DFT results

crystal & symmetry & system & method & remark & result \\
\hline
AgHg2AlSe4 & I-42m & (100) surface, 6.0 Å film & HSE06 & - & theoretical energy band gap 2.70 eV \\
BiRhBaO$_6$ & #149 & - & SevenNet-l3i5 (machine-learned potential) & - & single-crystal elastic constant C44 31.64 GPa; Poisson's ratio (Voigt–Reuss–Hill average) 0.316; isotropic aggregate V$_P$ 4.339 km s⁻¹; speed of sound (shear waves, polycrystal) 2.250 km s⁻¹; θ$_D$ from elastic constants 292.3 K \\
Ga$_5$PtCa & #123 & Al-for-Ga substitution (12-fold site), 1 out of 20 & r2SCAN & - & lattice parameter a 4.375 angstrom; lattice parameter c 6.784 angstrom; mean dopant-site bond length (CN = 12) 2.998 angstrom; volume change per atom -0.133 % \\
CoBa$_2$B$_2$O$_6$ & #12 & - & HSE06 & not the ground state & smallest interatomic separation 1.373 angstrom \\
Ag$_3$KTe$_2$ & #12 & - & PBEsol+D3 & - & theoretical energy band gap 0.18 eV \\
Pb$_6$AgZnLa$_{10}$ & #162 & - & LDA & doubtful: it includes the strain energy of another functional's geometry & formation energy from the elements -0.50 eV atom⁻¹ \\
Ni$_5$Rh$_3$ & #119 & neutral Rh vacancy (next to 10 Ni and 2 Rh), simulation box of 32 atoms & r2SCAN & - & mean density of states in a window of roughly ±0.4 eV centred on E$_F$ 1.072 states/eV per atom; electron spin polarization in an energy window around E$_F$ -53.13 %; net spin magnetic moment per cell 29 μ_B; highest spin magnetic moment among all atomic sites 1.072 μ_B \\
NiCoIn$_2$Sb$_2$ & - & (11-20) film, ~9 Å slab cut parallel to the {110} planes of the cubic parent structure & WC & - & E$_{vac}$ − E$_F$ 4.36 eV \\
In$_2$PdZr & - & (001) film, about 10 Å thick, orientation given in the ordered crystal's axes, with thallium in place of the outermost indium & MVS & - & mean density of states in a window of roughly ±0.2 eV centred on E$_F$ 0.534 states/eV per atom \\
In$_6$P$_2$AsSb$_3$ & #25 & Cd-for-In substitution (site 6 of 6), 1 out of 12 & HSE06 & - & theoretical largest spacing between adjacent energy levels near the Fermi level 0.202 eV; theoretical ε(lowest unoccupied) − ε(highest occupied) 0.000 eV \\
SnGe14C & P3m1 & - & GFN1-xTB (tight binding) & - & mean density of states in a window of roughly ±0.4 eV centred on E$_F$ 0.138 states/eV per atom \\
VFe4Ga3 & I4/mmm & Zn substituting for Ga (site 2 of 2), 1 in 15 & PBEsol & - & substitutional energy 0.75 eV \\
Cu$_6$Pd$_6$Y & #12 & Cd-for-Pd substitution (site 3 of 3), 1 out of 12 & HSE06 & - & substitutional energy 0.10 eV \\
(110)-oriented Pt$_4$V surface & #87 & 13.0 Å slab & HSE06 & - & E$_{vac}$ − E$_F$ 4.97 eV \\
(110)-oriented AuIrTi$_4$ surface & #123 & 4.3 Å slab & r²SCAN+SOC & doubtful: it includes the strain energy of another functional's geometry & specific surface energy 2.08 J/m² \\
Al$_4$Ir$_5$Mo & #123 & neutral Mo vacancy, simulation box of 40 atoms & PBEsol & - & mean density of states in a window of roughly ±0.4 eV centred on E$_F$ 0.337 states/eV per atom \\